First-principles data

When ordered Cs₀.₇₅Li₀.₂₅Pb (Cmcm) is calculated with GGA-PBE, the V/N is 44.5 Å3/atom.
We ran r²SCAN on Al₄PtIrRh₂ (P4/mmm) and found that its density is 10.74 g/cm³, its energy above the convex hull of competing phases is 45 meV atom⁻¹, its cohesive energy is 5.83 eV per atom and its Fermi-level density of states is 0.35 per eV per atom.
We ran r2SCAN+rVV10 on HfOBr₂ (P6₃/mmc) and found that its density is 7.19 g/cm³, its energy above the convex hull of competing phases is 137 meV atom⁻¹ and its cohesive energy is 5.42 eV per atom.
We ran r²SCAN on Nb₅Na₃O₁₀ (C2) and found that its V/N is 12.4 Å3/atom.
We ran r²SCAN on Ni₅Sc (P6/mmm) and found that its maximum local magnetic moment is 0.52 μB, its μ0M is 0.30 T, its absolute spin polarisation at the Fermi level is 50 % and its energy advantage of parallel spin alignment over the best alternative arrangement is 26 meV per magnetic atom.
We ran GGA-PBE on AcPuSn (I4/mmm) and found that its maximum local magnetic moment is 5.50 μB, its μ0M is 0.72 T, its absolute spin polarisation at the Fermi level is 55 % and its energy advantage of parallel spin alignment over the best alternative arrangement is 6 meV per magnetic atom.
When CsNaLa2O4 (P21/m) is calculated with r2SCAN+rVV10, the density is 5.50 g/cm³ and the cohesive energy is 5.55 eV per atom.
We ran r²SCAN on aluminum orthoniobate (AlNbO₄) (F4̄3m) and found that its ΔEf is -2.98 eV per atom.
When yttrium titanium oxysulfide (Y₂Ti₂O₅S₂) (I4/mmm) is calculated with r²SCAN, the ΔEf is -3.20 eV per atom.
When ZrSc₃Si₈ (Pmm2) is calculated with r²SCAN, the density is 3.71 g/cm³, the energy above the convex hull of competing phases is 49 meV atom⁻¹, the cohesive energy is 5.14 eV per atom and the Fermi-level density of states is 0.30 per eV per atom.
We ran r2SCAN+rVV10 on ScCr2NbS6 (R-3) and found that its ΔEf is -1.34 eV per atom.
We ran r2SCAN+rVV10 with independent particles and HSE06's gap, where absorption reaches 1 per μm on MgBi₂Se₄ (R3̄m) (gap: HSE06, wavelength: 589, thickness: 500) and found that its threshold energy hν for an absorption coefficient of 1 per micron is 1.77 eV.
We ran r2SCAN+U on CuNiO₅S (C2/c) and found that its maximum local magnetic moment is 1.70 μB, its μ0M is 0.00 T and its energy advantage of parallel spin alignment over the best alternative arrangement is -11.2 meV per magnetic atom.
When Cu₃Pt₂Ir₃ (P6̄m2) is calculated with r²SCAN, the ΔEf is -0.05 eV per atom.
When Ag₃I₂Br (Pmmm) is calculated with HSE, the calculated minimum direct band gap is 2.07 eV.
When IrNiBa₂O₆ (Fm3̄m) is calculated with GGA-PBE, the density is 7.79 g/cm³, the energy above the convex hull of competing phases is 48 meV atom⁻¹ and the cohesive energy is 5.07 eV per atom.